First-principles data

tetragonal Sc4InN5 (space group I4/m) by HISS+SOC → volume 11.4 Å³ per atom